DFT results

[B2GP-PLYP-D3(BJ)//ωB97X-D3(BJ)] gaseous InCpMe, name: (cyclopentadienyl)(methyl)indium (remark: not checked against measurements): ionization energy without geometry relaxation = 6.48 eV, adiabatic ionisation energy = 5.83 eV, EA_vert = 1.03 eV, AEA (anion rearranges) = 1.83 eV, vertical detachment energy of the rearranged anion = 2.42 eV
[transition-state theory on r²SCAN+rVV10] bare Ru(0001) slab, reaction C3H8ClSi* + H2 → SiMe3Cl + H* at a full inhibitor layer of chlorotrimethylsilane (bound by SiMe3Cl → SiC3H8Cl* + ½ H2; 1.9 per nm²), 1.57 nm² cell, gas at 10 Pa (remark: this method missed its lab check on layers' densities and losses; a barrierless path may exist; a higher saddle may lie on the way; some of the layer's molecules broke further as it was packed; the loss may only thin the layer; the reference surface relaxed to a lower form; the surface rearranged as it relaxed): lg(r_net / s⁻¹) per site, competing pathways excluded, T = 150 °C = -1.2, lg(r_net / s⁻¹) per site, competing pathways excluded, T = 250 °C = -0.4, lg(r_net / s⁻¹) per site, competing pathways excluded, T = 350 °C = 0.2, lg(r_net / s⁻¹) per site, competing pathways excluded, T = 450 °C = 0.7
[DFT-r2SCAN] (314̄3)-twin boundary in A3-structured Hf (remark: not checked against measurements): ideal work of cleavage of the bulk crystal on the GB planes = 4.15 J m-2
[LAK on r²SCAN geometries] amorphous indium gallium zinc oxide with an atomic ratio of In:Ga:Zn = 1:2:1, O atom (bonded to 1 Ga and 2 Zn at 1.82 to 1.90 Å), defect-free, quenched sample 1 (remark: such values missed their lab check; a learned potential made the glass): NQCC C_Q for ¹⁷O = 4.79 MHz